Simulation summary

HfO2 (Pca2₁) doped with Zr at 25% of the cation sublattice, fully relaxed, one Hf24Zr8O64 special quasirandom structure (SQS), single-domain, x_1 along the long axis and x_3 along P, with P referenced to fluorite / DFT-LDA (remark: not checked against measurements) / piezoelectric constant e33 -1.54 C/m² / piezoelectric constant e31 -1.25 C/m² / piezoelectric constant e32 -1.44 C/m² / piezoelectric constant e15 -0.17 C/m² / piezoelectric constant e24 0.73 C/m²
substoichiometric polar Pca2_1 Hf0.5Zr0.5O2 with uncompensated oxygen vacancies occupying 1.56% of the O sublattice, (001) thin film under +2% epitaxial strain, equal biaxial, one Hf16Zr16O63 SQS supercell, single-domain, Cartesian 1 along the longest lattice vector of the polar cell, 3 along +P with fluorite as the zero of polarization / r2SCAN+rVV10 (remark: not checked against measurements) / piezoelectric constant e33 -2.32 C/m² / piezoelectric constant e31 -2.74 C/m² / piezoelectric constant e32 -1.93 C/m² / piezoelectric constant e15 -0.51 C/m² / piezoelectric constant e24 0.51 C/m²
wurtzite Zn0.67Mg0.33O with Al on 12.5% of the cation sites and compensating vacancies on 6.25% of the cation sites, stress-free, one quasi-random Zn23Mg16Al6O48 cell, single domain / DFT (PBEsol) (remark: not checked against measurements) / piezoelectric constant e33 1.56 C/m² / piezoelectric constant e31 -0.59 C/m² / piezoelectric constant e15 -0.42 C/m² / piezoelectric constant e31,f of a clamped film -1.49 C/m²
polar orthorhombic (Pca21) ZrO2 with Nd on 6.25% of the cation sites and compensating vacancies on 1.56% of the O sites, stress-free, one quasi-random Zr30Nd2O63 cell, single domain, axis 1 the long one and 3 along the polarization as counted from fluorite / DFT (PBEsol) (remark: not checked against measurements) / piezoelectric constant e33 -1.61 C/m² / piezoelectric constant e31 -1.37 C/m² / piezoelectric constant e32 -1.78 C/m² / piezoelectric constant e15 -0.24 C/m² / piezoelectric constant e24 0.75 C/m²
polar orthorhombic (Pca2_1) ZrO2, La on 6.25% of cation sites, Y on 6.25% of cation sites, compensating O vacancies on 3.12% of O sites, fully relaxed, one Zr28La2Y2O62 special quasirandom structure (SQS), single-domain, x_1 along the long axis and x_3 along P, with P referenced to fluorite / HSE06 hybrid DFT (remark: not checked against measurements; the polar phase is strongly distorted; functionals disagree widely) / piezoelectric constant e33 -0.18 C/m²
wz-AlN with a cation-site La concentration of 16.7%, (0001)-oriented film at -1% biaxial strain, single Al40La8N48 special quasirandom structure, monodomain / DFT-LDA (remark: not checked against measurements) / piezoelectric constant e33 1.22 C/m² / piezoelectric constant e31 -0.70 C/m² / piezoelectric constant e15 -0.71 C/m² / piezoelectric constant e31,f of a clamped film -1.14 C/m²
wz-Al0.67Sc0.33N with a cation-site Ga concentration of 8.33%, fully relaxed, single Al28Sc16Ga4N48 SQS, single domain / DFT-LDA (remark: not checked against measurements) / piezoelectric constant e33 2.76 C/m² / piezoelectric constant e31 -0.80 C/m² / piezoelectric constant e15 -0.27 C/m² / piezoelectric constant e31,f of a clamped film -2.81 C/m²
wz-AlN with a cation-site Sc concentration of 16.7%, (0001)-oriented film at +3% biaxial strain, single Al40Sc8N48 special quasirandom structure, monodomain / DFT-LDA (remark: not checked against measurements) / piezoelectric constant e33 3.22 C/m² / piezoelectric constant e31 -0.67 C/m² / piezoelectric constant e15 -0.13 C/m² / piezoelectric constant e31,f of a clamped film -2.93 C/m²
wurtzite GaN co-doped with Ca (16.7% of cation sites) and Ti (16.7% of cation sites), (0001)-oriented film at +2% biaxial strain, single Ga32Ca8Ti8N48 special quasirandom structure, monodomain / DFT-LDA (remark: not checked against measurements) / piezoelectric constant e33 1.67 C/m² / piezoelectric constant e31 -0.31 C/m² / piezoelectric constant e15 -0.18 C/m² / piezoelectric constant e31,f of a clamped film -1.15 C/m²
ZrO2 (Pca2₁) doped with Ce at 12.5% of the cation sublattice, (001) thin film under 0% epitaxial strain, equal biaxial, one Zr28Ce4O64 SQS supercell, single-domain, Cartesian 1 along the longest lattice vector of the polar cell, 3 along +P with fluorite as the zero of polarization / DFT-LDA (remark: not checked against measurements) / piezoelectric constant e33 -1.87 C/m² / piezoelectric constant e31 -0.80 C/m² / piezoelectric constant e32 -1.53 C/m² / piezoelectric constant e15 -0.05 C/m² / piezoelectric constant e24 0.80 C/m²
noncentrosymmetric orthorhombic Pca2₁ polymorph of ZrO2, (001) film, -2% biaxial strain, single domain, axis 1 = long axis, axis 3 ∥ P (fluorite reference) / DFT (PBEsol) (remark: not checked against measurements) / piezoelectric constant e33 -0.90 C/m² / piezoelectric constant e31 -0.82 C/m² / piezoelectric constant e32 -1.88 C/m² / piezoelectric constant e15 -0.06 C/m² / piezoelectric constant e24 0.90 C/m²
polar orthorhombic (Pca21) HfO2 with Cr on 6.25% of the cation sites and compensating vacancies on 1.56% of the O sites, stress-free, one quasi-random Hf30Cr2O63 cell, single domain, axis 1 the long one and 3 along the polarization as counted from fluorite / r2SCAN meta-GGA (remark: not checked against measurements) / piezoelectric constant e33 -1.37 C/m² / piezoelectric constant e31 -1.58 C/m² / piezoelectric constant e32 -1.25 C/m² / piezoelectric constant e15 -0.30 C/m² / piezoelectric constant e24 0.52 C/m²